crystal  case  method  remark  result
clean Mo(110)  ordered monolayer of the phosphonic acid C18H39O3P (R-PO(OH)2 → RPO3* + H2, R = octadecyl)  optB88-vdW on rev-vdW-DF2 geometries  this kind of calculation missed its lab check  packing density with the lowest energy per molecule among 3.58, 4.09 and 4.77 3.58 molecules/nm²
pristine TiN(100)  ordered monolayer of the carboxylic acid C5H10O2 (R-COOH → RCOO* + ½ H2, R = butyl)  rev-vdW-DF2  this kind of calculation missed its lab check  packing density with the lowest energy per molecule among 3.2, 3.74 and 4.48 4.48 molecules/nm²
bare (001) surface of the monoclinic polymorph of HfO2  ordered monolayer of the carboxylic acid C13H26O2 (R-COOH → RCOO* + H*, R = dodecyl, H* on a surface anion)  rev-vdW-DF2  this kind of calculation missed its lab check; at one density or more, includes a rearrangement of the surface  preferred areal density based on per-molecule energy (2.53 versus 3.79) 2.53 molecules/nm²
bare W(110)  ordered monolayer of the sulfonic acid C6H6O3S (R-SO3H → RSO3* + ½ H2, R = phenyl)  optB88-vdW on rev-vdW-DF2 geometries  this kind of calculation missed its lab check  packing density with the lowest energy per molecule among 3.54, 4.04 and 4.72 4.72 molecules/nm²
bare rutile SnO2(110)  ordered monolayer of the thiol C12H26S (R-SH → RS* + H*, R = dodecyl, H* on a surface anion)  r²SCAN+rVV10 on rev-vdW-DF2 geometries  this kind of calculation missed its lab check; sensitive to the slab's thickness; at one density or more, the slab's gap closes, so charge may pass between its sides  packing density with the lowest energy per molecule among 2.33, 3.11 and 4.66 2.33 molecules/nm²
clean anatase TiO2(101) surface  ordered monolayer of the carboxylic acid C12H24O2 (R-COOH → RCOO* + H*, R = undecyl, H* on a surface anion)  optB88-vdW on rev-vdW-DF2 geometries  this kind of calculation missed its lab check  packing density with the lowest energy per molecule among 2.58, 3.45 and 5.17 5.17 molecules/nm²
hydroxylated α-Al2O3(0001), with 15.3 bridging OH per nm²  ordered monolayer of the aminosilane C16H21NSi (O-H* + R-SiMe2(NMe2) → O-SiMe2R* + HNMe2, R = biphenyl-4-yl)  rev-vdW-DF2  this kind of calculation missed its lab check; at one density or more, includes a rearrangement of the surface  packing density with the lowest energy per molecule among 2.04, 2.56 and 3.41 2.04 molecules/nm²
clean Rh(111)  ordered monolayer of the thiol C18H38S (R-SH → RS* + ½ H2, R = octadecyl)  rev-vdW-DF2  this kind of calculation missed its lab check  packing density with the lowest energy per molecule among 4.02, 4.6 and 5.36 4.02 molecules/nm²
bare monoclinic WO3(001)  ordered monolayer of the amine C8H19N (R-NH2 → RNH2*, R = octyl)  r²SCAN+rVV10 on rev-vdW-DF2 geometries  this kind of calculation missed its lab check  preferred areal density based on per-molecule energy (1.84 versus 3.69) 1.84 molecules/nm²
clean Co(0001)  ordered monolayer of the alkyne C10H18 (R-C≡CH → RCC* + ½ H2, R = octyl)  optB88-vdW on rev-vdW-DF2 geometries  this kind of calculation missed its lab check  packing density with the lowest energy per molecule among 3.81, 4.76 and 5.44 4.76 molecules/nm²
OH-terminated α-quartz SiO2(0001) with 9.7 geminal OH groups per nm²  ordered monolayer of the silanetriol C11H26O3Si (O-H* + R-Si(OH)3 → O-Si(OH)2R* + H2O, R = undecyl)  optB88-vdW on rev-vdW-DF2 geometries  this kind of calculation missed its lab check; the silanes aren't cross-linked; at one density or more, includes a rearrangement of the surface  preferred areal density based on per-molecule energy (3.25 versus 4.87) 4.87 molecules/nm²
bare Ru(0001)  ordered monolayer of the thiol C12H23F3S (R-SH → RS* + ½ H2, R = 12,12,12-trifluorododecyl)  r²SCAN+rVV10 on rev-vdW-DF2 geometries  this kind of calculation missed its lab check  packing density with the lowest energy per molecule among 3.17, 3.97 and 4.54 3.17 molecules/nm²
clean Cu(111)  ordered monolayer of the alkyne C6H10 (R-C≡CH → RCC* + ½ H2, R = butyl)  optB88-vdW on rev-vdW-DF2 geometries  this kind of calculation missed its lab check  packing density with the lowest energy per molecule among 3.64, 4.55 and 5.21 3.64 molecules/nm²
clean Ir(111)  ordered monolayer of the phosphonic acid C12H27O3P (R-PO(OH)2 → RPO3H* + ½ H2, R = dodecyl)  BEEF-vdW on rev-vdW-DF2 geometries  this kind of calculation missed its lab check  packing density with the lowest energy per molecule among 3.93, 4.49 and 5.24 3.93 molecules/nm²
pristine Cu2O(111)  ordered monolayer of the amine C12H27N (R-NH2 → RNH2*, R = dodecyl)  BEEF-vdW on rev-vdW-DF2 geometries  this kind of calculation missed its lab check; a non-stoichiometric surface may be more stable; at one density or more, not every molecule is bonded to the surface; at one density or more, includes a rearrangement of the surface  preferred areal density based on per-molecule energy (3.23 versus 4.84) 3.23 molecules/nm²
bare (-111) surface of the monoclinic polymorph of ZrO2  ordered monolayer of the amine C18H39N (R-NH2 → RNH2*, R = octadecyl)  rev-vdW-DF2  this kind of calculation missed its lab check  preferred areal density based on per-molecule energy (2.25 versus 4.51) 2.25 molecules/nm²
clean Au(111)  ordered monolayer of the phosphonic acid C8H19O3P (R-PO(OH)2 → RPO3H* + ½ H2, R = octyl)  optB88-vdW on rev-vdW-DF2 geometries  this kind of calculation missed its lab check; without the herringbone reconstruction  packing density with the lowest energy per molecule among 3.43, 3.92 and 4.58 4.58 molecules/nm²
bare wurtzite ZnO(10-10)  ordered monolayer of the thiol C12H26S (R-SH → RS* + H*, R = dodecyl, H* on a surface anion)  rev-vdW-DF2  this kind of calculation missed its lab check  packing density with the lowest energy per molecule among 2.98, 3.98 and 4.47 2.98 molecules/nm²
clean Ag(111)  ordered monolayer of the thiol C8H18S (R-SH → RS* + ½ H2, R = octyl)  r²SCAN+rVV10 on rev-vdW-DF2 geometries  this kind of calculation missed its lab check; without the metal adatoms that real thiolates bind  packing density with the lowest energy per molecule among 3.97, 4.63 and 5.56 3.97 molecules/nm²
clean Ta(110)  ordered monolayer of the carboxylic acid C9H18O2 (R-COOH → RCOO* + ½ H2, R = octyl)  optB88-vdW on rev-vdW-DF2 geometries  this kind of calculation missed its lab check; at one density or more, a carboxylate has bent over, and binds through its carbon too  packing density with the lowest energy per molecule among 3.72, 4.35 and 5.21 3.72 molecules/nm²